Calculations on an O atom (bonded to 2 In, 1 Ga and 1 Zn at 2.08 to 2.12 Å) in low-density a-InGaZnO4 (ρ = 4.75 g/cm³) (defect-free, quenched sample 6) with LAK on r²SCAN geometries (remark: such values missed their lab check; a learned potential made the glass) yield a ¹⁷O QCC (C_Q) of 2.54 MHz.